| compound | symmetry | case | theory | remark | result |
|---|---|---|---|---|---|
| wurtzite GaN | - | Ag substituting for Ga, in the q = -2 charge state | r²SCAN | - | on-site force constant of Ag (softest direction) 5.6 eV/Å²; on-site force constant of Ag (intermediate direction) 5.6 eV/Å²; on-site force constant of Ag (stiffest direction) 7.6 eV/Å² |
| amorphous SiO₂ film surface with an areal OH density of 4.1/nm² | - | reaction O-H* + TiBr4 → O-TiBr3* + HBr, 10 Pa gas pressure, 1.45 nm² cell | transition-state theory on HSE06-D3(BJ)//r2SCAN+rVV10 | not checked against measurements; one patch of a glass that a learned potential made; the slab has a lower form | Arrhenius activation energy of desorption of the gaseous product (250 °C) 0.27 eV; log10 of the rate constant of desorption of the gaseous product in s⁻¹ (250 °C) 12.5 |
| thermal IrSi ALD on IrSi(011) (Si termination, b < a < c) with IrCl(CO)₃ precursor followed by SiH₃N(CH₃)₂ co-reactant | - | doses: 10 Pa for 2 s then 100 Pa for 10 s, with 5 s purges | a mean-field microkinetic model on r2SCAN+rVV10//rev-vdW-DF2 (worse than guessing on published processes) | this model missed its lab check; growth from the precursor alone may be false; the model has no sink for the precursor's carbon, so any that stays limits growth; some by-products' volatility is assumed; self-limited growth, off the film's composition, with solid SiC favoured | net Ir growth per cycle (300 °C) 4.5 atoms/nm²; net Si growth per cycle (300 °C) 7.4 atoms/nm² |
| F on O's site in amorphous Ga-Zn oxide (Ga:Zn = 1:5) | - | at an O site originally bonded to Ga at 1.82 Å, Zn at 1.94 Å, Zn at 2.07 Å, Zn at 2.11 Å | HISS | a learned potential made the glass; not checked against measurements; one site in one model | reaction energy of filling the O vacancy (negative if favourable) (from ½F2, charge 0 when empty and +1 when filled, Fermi level at the conduction band minimum) -3.93 eV; reaction energy of filling the O vacancy (negative if favourable) (from ½F2, charge +2 when empty and +1 when filled, Fermi level at the conduction band minimum) -5.42 eV |
| Mo(NMe2)4 adsorbed on β-Si3N4(0001) with 6.0 F and 6.0 NH per nm² | - | coverage 0.67 per nm², intact | r2SCAN+rVV10 | - | deformation energy of the surface 0.00 eV; deformation energy of the adsorbate 0.01 eV; interaction energy of the deformed adsorbate and surface -0.63 eV; nonlocal dispersion term of the adsorption energy -0.50 eV |
| monoclinic ZrO₂ | - | O vacancy, on O bonded to 3 Zr at 2.09 Å on average, magnetization 1 μB per cell at charge +1 and 0 μB per cell at charge 0, not the lowest-energy form at charge 0 | HSE06 | the host also self-traps holes; such energies were too low in their lab check | vertical emission energy if radiative (hole capture at charge 0) 3.21 eV; vertical photoionization energy (hole release from charge +1) 5.01 eV |
| wurtzite AlN alloyed with Mg and Si at 16.7% and 16.7% of the cation sites, respectively | - | (0001) film, in-plane biaxial strain +2%, a single quasi-random Al₃₂Mg₈Si₈N₄₈ configuration | GGA-PBEsol | not checked against measurements | static permittivity perpendicular to c (at fixed strain) 9.09; static permittivity along c (at fixed strain) 10.51 |
| W2C | P-31m | Al on W's site, rich limits set by the pure elements or spontaneous vacancies, ignoring other compounds | r²SCAN | not checked against measurements | solution energy (W-rich, Al from bulk Al) 0.09 eV; solution energy (C-rich, Al from bulk Al) 0.05 eV |
| CCHCHCHCC adsorbed on Ru(0001) | - | - | optB88-vdW//rev-vdW-DF2 | the same calculation in rev-vdW-DF2 missed its lab check | formation energy (against CH4(g) and H2(g)) 5.82 eV |
| EI fragmentation Pt(CO)₄ + e⁻ → [CO]⁺ + Pt(CO)₃ + 2e⁻ (gas phase) | - | - | PBE0-D3(BJ)//ωB97X-D3(BJ) | not checked against measurements | thermochemical threshold energy at 0 K 14.71 eV |
| an N vacancy near the interface of Si3N4 on the polar faces of GaN | - | 4.0 Å into the amorphous Si3N4 from interface 2, the N face, (000-1), of GaN against Si3N4, at a site bonded to 3 Si | HSE06 | one site in one model; a metastable level; this method missed its lab check | transition level above valence band of GaN (+2/+1) 1.21 eV; transition level below conduction band of GaN (+2/+1) 2.00 eV; transition level above valence band of amorphous Si3N4 (+2/+1) 0.81 eV; transition level below conduction band of amorphous Si3N4 (+2/+1) 3.63 eV |
| ring opening of cyclic C6* to a C6* chain on the Mo(110) surface | - | chain-C6: a chain of bare carbon atoms, ring-C6: a ring of bare carbon atoms | RPBE//rev-vdW-DF2 | the saddle has no imaginary mode on a rigid slab; the barrier may be too low, as DFT didn't follow the whole path | activation barrier from the adsorbed reactant 0.75 eV |
| amorphous InGaZnO4 of low density (4.75 g/cm³) | - | O atom (bonded to 1 In, 2 Ga and 1 Zn; to 1 In, 1 Ga and 1 Zn without the defect; 3.24 Å from the defect) at an O vacancy holding two H (charge 0; as two H on metals; the missing O was bonded to 2 In and 1 Ga; nearest metals Ga at 1.9 Å, In at 2.3 Å, In at 2.3 Å, In at 3.5 Å and Zn at 4.0 Å) | LAK on r2SCAN geometries | such values missed their lab check; a learned potential made the glass | quadrupole coupling C_Q of ¹⁷O -3.47 MHz |
| amorphous HfO₂ film surface with an areal OH density of 6.7/nm² | - | reaction O-H* + Hf(NMe2)4 → O-Hf(NMe2)3* + HNMe2 (Hf(NMe2)4 = tetrakis(dimethylamido)hafnium) at a full inhibitor layer of trichloro(propyl)silane (bound by Si(nPr)Cl3 + H* → SiC3H7Cl2* + HCl; 2.5 per nm²), 10 Pa gas pressure, 1.19 nm² cell | transition-state theory on ωB97M-V//r2SCAN+rVV10 | not checked against measurements; a higher saddle may lie on the way; a surface atom is drawn up, over an unknown barrier; an unconfirmed saddle; one patch of a glass that a learned potential made; with estimated vibrations | Arrhenius activation energy of the reaction from the adsorbed state (250 °C) 1.74 eV; log10 of the rate constant of the reaction from the adsorbed state in s⁻¹ (250 °C) -8.2; log10 of the reaction probability per collision (250 °C) -18.1 |
| gas-phase reaction SiBr2I2 → SiBr2 + I2 | - | - | CCSD(T)//PBE0-D3(BJ) | not checked against measurements | reaction enthalpy at 298 K 279.0 kJ/mol |
| bixbyite In2O3 | Ia-3 | Ge on In's site, S6-symmetric In site, charge +1, no free-carrier scattering, 1e20 defects/cm³, 300 K, relaxation-time approximation | PBEsol (partly with r2SCAN force constants) + T-matrix and Boltzmann transport | the same calculation in r2SCAN missed its lab check on dopants that give free carriers; the defect's scattering is probably a little low | phonon frequency (below which 50% of the heat is carried) 1.5 THz; phonon mean free path (below which 50% of the heat is carried) 120 nm |
| Ir | Fm-3m, #225 | - | GGA-PBEsol | not checked against measurements | Ir Frenkel pair formation energy (defects far apart) 10.93 eV |
| carbon-depositing step CNH* → NH* + C* on mixed nitrogen/titanium-terminated TiN(100) | - | - | harmonic transition-state theory on optB88-vdW//rev-vdW-DF2 | the same calculation in rev-vdW-DF2 missed its lab check on barriers | log10 of the forward rate constant in s⁻¹ (200 °C) -1.1; log10 of the forward rate constant in s⁻¹ (300 °C) 1.5; log10 of the forward rate constant in s⁻¹ (400 °C) 3.3; log10 of the backward rate constant in s⁻¹ (300 °C, per site at unit coverages) 7.4 |
| amorphous indium gallium zinc oxide (In:Ga:Zn = 3:1:2 in atomic ratio) with interstitial hydrogen | - | 168-atom supercell, sample 5 | DD-PBE0 | a learned potential made the glass; the activation energy is too high, to judge by measurements; the highest saddle's energy is only estimated | long-range migration barrier from the deepest site (charge +1) 1.24 eV |
| a-InGaZnO (In:Ga:Zn = 1:3:2) | - | Ga atom (bonded to 4 O at 1.80 to 1.89 Å), pristine structure from quench run 3 | r2SCAN with semicore states | such values missed their lab check; a learned potential made the glass | quadrupole coupling C_Q of ⁷¹Ga 24.0 MHz |
| the fcc Cu(111) / 7.5 B atoms per nm² / fcc Cu(111) junction | - | listed from the bottom up, close-packed rows parallel, the two leads aligned | PBEsol + Landauer transport | the same calculation in r2SCAN missed its lab check on sharp joins of pure metals; an idealized interface | specific resistance 0.345 fΩ m²; mean electron reflection probability 27.8 %; Landauer conductance per area 0.8055 ×10¹⁵ S/m² |
| amorphous SiO2 on amorphous InGaZnO4 | - | Zn atom (bonded to 1 H at 1.90 Å and 3 O at 1.91 to 1.99 Å; bonded to the added H; 1.1 Å into the amorphous InGaZnO4 from the interface) at an O vacancy with added H (charge +1; 0.4 Å into the amorphous SiO2 from the interface) in a stack | HSE06 ΔSCF | atoms' shifts narrowly missed their lab check; one small model of the interface | core-level Zn 2p binding-energy shift (relative to the same atom without the defect) 0.78 eV |
| a-InGaZnO (In:Ga:Zn = 3:1:1) | - | O atom (bonded to 4 In; 3.22 Å from the defect) at an O vacancy holding two H (charge +2; as one H on metal and a hydroxyl; the missing O was bonded to 3 In; nearest metals In at 1.8 Å, In at 2.5 Å, In at 2.7 Å, Zn at 3.3 Å and In at 3.5 Å) | LAK on r2SCAN geometries | such values missed their lab check; a learned potential made the glass | quadrupole coupling C_Q of ¹⁷O -2.02 MHz |
| an adlayer of NH3 on Si-terminated hexagonal MoSi2(10-11) | - | 1.07 nm² cell | rev-vdW-DF2 | not checked against measurements | mean adsorption energy per adsorbate (negative if bound) (0.9 per nm²) -0.95 eV |